Calculated properties

crystal; symmetry; system; method; avg. 1NN radial relaxation around the defect (+ outward, − inward) [Å]; largest displacement magnitude among host-lattice atoms [Å]
indium phosphide; I-4m2; neutral missing In atom (v_In), (001)-oriented, in-plane biaxial strain of +2%, supercell size 32 atoms; GGA-PBEsol; -0.298; 0.300